compound, symmetry, functional, result
Al5Sc4La, No. 123, r2SCAN, principal EFG component Vzz at the La site -10.5 ×10²¹ V/m²; EFG asymmetry parameter η at the La site 0.00; modulus of the lanthanum nuclear quadrupole coupling e²Qq/h 52.1 MHz; frequency of the uppermost La NQR line 11.2 MHz
Sc2H4S, R-3m, r2SCAN, average QTAIM charge of Sc 1.81 e; average QTAIM charge of H -0.59 e; average QTAIM charge of S -1.25 e
MnTl2Cs2Cl6, No. 12, HSE06, largest absolute integrated magnetization in any Mn atomic sphere 4.53 μ_B
La2YIn, I4/mmm, r2SCAN, average QTAIM charge of La 0.53 e; average QTAIM charge of Y 0.75 e; average QTAIM charge of In -1.82 e